We ran r2SCAN + spin-orbit coupling on holes in Pt5AlP (P4/mmm, tetragonal) (remark: The undoped crystal's own electrons and holes change the coefficient by 10 μV/K or more up to 10²⁰ per cm³ at 300 K, up to 10²¹ at 600 K and up to 10²¹ at 900 K, and the second set's often at heavier doping and lower temperature too. Those values, of which some even have their sign reversed, hang on the overlap, and on giving electrons and holes the same relaxation time. r2SCAN can close a real gap. HSE06 gives these bands no gap) and found that its peak relaxation-time-normalized power factor at 300 K is 0.55 ×10¹⁰ W/(m K² s), its peak relaxation-time-normalized power factor at 600 K is 1.1 ×10¹⁰ W/(m K² s) and its peak relaxation-time-normalized power factor at 900 K is 0.99 ×10¹⁰ W/(m K² s). When n-type carriers in weberite-type La3TaO7 is calculated with r2SCAN + spin-orbit coupling, the peak relaxation-time-normalized power factor at 300 K is 11 ×10¹⁰ W/(m K² s), the peak relaxation-time-normalized power factor at 600 K is 18 ×10¹⁰ W/(m K² s) and the peak relaxation-time-normalized power factor at 900 K is 23 ×10¹⁰ W/(m K² s).